Simulation summary

Within GAM, La2RhPtP2 (11-20) (P-6m2, hexagonal) (slab thickness = 8.3 Å) is found to have a work function of 3.6 eV.

Ti6TaIn5 (010) (Cmmm, orthorhombic) (slab thickness = 6.6 Å) was studied in r2SCAN meta-GGA, where its mean distance to the closest neighbouring atom equals 2.848 Å, its distance between the top and bottom atomic planes of the slab equals 4.693 Å and its shortest nearest-neighbor distance equals 2.746 Å.

Ir2CoPtGe4Si4 (P2/m, monoclinic) was studied in GGA-PBEsol, where its mean nearest-neighbour (NN) distance of platinum for a coordination number of 8 equals 2.532 Å and its mean nearest-neighbour (NN) distance of cobalt for a coordination number of 8 equals 2.382 Å.

Within PET-MAD-S 1.6 (machine-learned potential), Mg4CdGeS4Te2 (Cm) is found to have a heat of formation of -1.1 eV per atom.

Within BLYP, MoAl4 (Cm, monoclinic) is found to have a DOS near EF (about ±0.4 eV) of 0.355 states/eV per atom.

Zr3PdNiCuAl3 (P-6, hexagonal) was studied in HSE06 hybrid DFT, where its DOS near EF (about ±0.4 eV) equals 0.462 states/eV per atom.

Ti4MoIr5 (P4/mmm, tetragonal) was studied in PET-OMAD-S (machine-learned potential), where its C44 equals 84.75 GPa, its Poisson's ratio (Voigt–Reuss–Hill average) equals 0.342, its speed of sound (longitudinal, polycrystalline) equals 5.027 km/s, its polycrystalline transverse sound velocity equals 2.463 km/s and its Debye temperature (elastic) equals 337.2 K.

Within r2SCAN meta-GGA, Ca2AgCu2 (010) (C2/c, monoclinic) (slab thickness = 11.1 Å) is found to have a mean distance to the closest neighbouring atom of 2.667 Å, a distance between the top and bottom atomic planes of the slab of 9.625 Å and a shortest nearest-neighbor distance of 2.392 Å.

Within HSE06 hybrid DFT, majindeite (Mg2Mo3O8) (remark: doubtful: this method may have relaxed the cell to another structure than the given one) is found to have a calculated maximum gap around the Fermi energy of 1.906 eV and a calculated occupied-unoccupied gap of 1.906 eV.

Neutral Vac_La in La2RuPt3As4 (P-4m2, tetragonal) (simulation box of 30 atoms) was studied in r2SCAN meta-GGA, where its average displacement of first-nearest-neighbor atoms away from the defect site equals -0.014 Å and its max. displacement of host atoms equals 0.085 Å.

Neutral N_i in Y3Rh2 (R-3, rhombohedral) (simulation box of 30 atoms) was studied in r2SCAN meta-GGA, where its DOS near EF (about ±0.4 eV) equals 0.572 states/eV per atom.

Within GGA-PBEsol, neutral Mg_Ag (next to 6 Ag, 2 Al and 6 Mg) in Mg5Ag6Al (C2/m, monoclinic) (24-site supercell, all Δμ = 0 relative to the elemental phases) is found to have an energy of formation of 0.5 eV.

Within r2SCAN meta-GGA, a neutral Se interstitial in Cd4HgS2Se3 (Cm) (30-atom cell) is found to have a max. displacement of host atoms of 1.006 Å.

C_B in MnB (Cmcm, orthorhombic) (doped with 25% carbon) was studied in HSE06 hybrid DFT (remark: doubtful: it relaxed to a cell whose proportions differ from the given one's by over 8%), where its DOS near EF (about ±0.4 eV) equals 0.284 states/eV per atom, its spin polarisation near the Fermi level equals -18.23 %, its net spin magnetic moment per cell equals 13.55 Bohr magnetons and its largest local spin magnetic moment μ_spin equals 3.635 Bohr magnetons.

The (010) surface of La3Au2Si4 (C2/m) (4.2 Å film) was studied in BEEF-vdW, where its DOS near EF (about ±0.2 eV) equals 0.512 states/eV per atom.

Within r²SCAN+SOC, ZrW6B7 (P-1, triclinic) (closely spaced dopants) is found to have a DOS near EF (about ±0.4 eV) of 0.344 states/eV per atom.

Within DFT-LDA, ordered Sc0.4In0.2Ga0.4N (C2/m, monoclinic) (remark: doubtful) is found to have a reciprocal of the direction-averaged inverse hole effective mass of 0.657 m_0.

Within GGA-PBEsol, the (100) surface of IrCoNi2Al4 (I4mm) (10.0 Å film) is found to have a work function of 4.9 eV.

Within r2SCAN meta-GGA, a nanosheet of ordered ReS0.5Se0.5Te (P-1, triclinic) (1 layer thick) is found to have a calculated band gap Eg of 1.2 eV.

Within DFT-LDA, a vanadium-for-tungsten substitution in BaWO4 (C2/c, monoclinic) (1/4 substitution) is found to have a net spin magnetic moment per cell of 1 Bohr magnetons and a largest local spin magnetic moment μ_spin of 0.244 Bohr magnetons.

The (100) surface of AgCd2GaSe4 (I-42m) (6.0 Å film) was studied in HISS, where its calculated band gap Eg equals 2.4 eV. In experiments on bulk AgCd2GaSe4 (phase not stated), the band gap is 1.7 eV (293 K, approximate value).

The (110) surface of MgVO3 (Cmcm) (4.7 Å film) was studied in PBEsol+DMFT, where its largest long-lived d-shell local moment in the paramagnetic state equals 0.948 Bohr magnetons and its max. d-shell μ_inst equals 1.590 Bohr magnetons.

N_O (2-fold site) in α-NaVO3 (C2/c, monoclinic) (1/24 substitution) was studied in GGA-PBEsol, where its net spin magnetic moment per cell equals 1 Bohr magnetons and its largest local spin magnetic moment μ_spin equals 0.523 Bohr magnetons.

Within r2SCAN meta-GGA, Mo2As2P (Imm2) is found to have a volume per atom of 17 Å3/atom.